Calculations on gaseous N2F4 (name: tetrafluorohydrazine) with ωB97M-V//ωB97X-D3(BJ) yield a F 2p share of the extra electron's orbital in the fragmented anion of 76 %, a N 2p share of the extra electron's orbital in the fragmented anion of 19 % and a root-mean-square radius of the extra electron's orbital in the fragmented anion of 1.4 Å.

Calculations on gaseous XeF (name: xenon monofluoride) with ωB97M-V//ωB97X-D3(BJ) yield a F 2p share of the extra electron's orbital in the fragmented anion of 92 %, a Xe 5p share of the extra electron's orbital in the fragmented anion of 6 % and a root-mean-square radius of the extra electron's orbital in the fragmented anion of 1.2 Å.

Calculations on gaseous NH2F (name: fluoroamine) with ωB97M-V//ωB97X-D3(BJ) yield a F 2p share of the extra electron's orbital in the fragmented anion of 68 %, a N 2p share of the extra electron's orbital in the fragmented anion of 31 % and a root-mean-square radius of the extra electron's orbital in the fragmented anion of 1.6 Å.